Compound & Symmetry & System & Functional & Remark & ΔE_sub [eV] \\
\hline
ordered ZnSe₀.₁₂₅Te₀.₈₇₅ & No. 25 & Cu(Zn) defect (site 5 of 6), 1 in every 16 substituted & r²SCAN+D4 & - & 1.32 \\
Ag₂Au₃Ba₃ & No. 11 & In(Ag) defect, 1 in every 8 substituted & rev-vdW-DF2 & doubtful: it includes the strain energy of another functional's geometry & -0.05 \\
orthorhombic ruthenium diboride & - & Al(B) defect, 1 in every 16 substituted & PBEsol & - & 2.04 \\
Mg₂SrH₆ & No. 123 & Au(Mg) defect, 1 in every 8 substituted & PBEsol+D3 & doubtful: it includes the strain energy of another functional's geometry & 2.55 \\
Au₈Cr & No. 139 & Pd(Au) defect (next to 10 Au and 2 Cr), 1 in every 24 substituted & r²SCAN & - & -0.37 \\
In₄CuPt₂ & No. 166 & Ag(Pt) defect, 1 in every 8 substituted & MS-PBEl & doubtful: it includes the strain energy of another functional's geometry & 1.24 \\
MgAu2Ga & P63/mmc & In substituting for Ga, 1 in 8 & HSE06 & - & 0.21 \\
Ba2In3Ga4Sn & C222 & Li substituting for Ga (site 2 of 3), 1 in 12 & MACE-MPA-0 (machine-learned potential) & - & 0.03 \\
V3TaNb2C6 & P-1 & Zr substituting for Nb, 1 in 4 & HSE06 & doubtful: it includes the strain energy of another functional's geometry & -0.43 \\
Ga₃PAsSb & No. 156 & Se(P) defect (site 1 of 2), 1 in every 8 substituted & r²SCAN+SOC & doubtful & 0.23 \\
Cr₂Ta & No. 227 & Mo(Ta) defect, 1 in every 8 substituted & PBEsol & - & 0.74 \\
Zn₆Pt₄La & No. 187 & Ag(Zn) defect (11-fold site), 1 in every 18 substituted & PBEsol & - & 0.90 \\
pyrite-type palladium pernitride & - & Sc(Pd) defect, 1 in every 8 substituted & r²SCAN-L & doubtful & -3.25 \\
Pd4In3 & R-3 & Sn substituting for In, 1 in 12 & HSE06 & - & 0.05 \\
Mg₅P₈ & No. 12 & Sc(Mg) defect (site 3 of 3), 1 in every 10 substituted & HSE06 & - & -1.06 \\
NiNa₂H₄ & No. 139 & Zn(Ni) defect, 1 in every 9 substituted & r²SCAN+rVV10 & - & 0.73 \\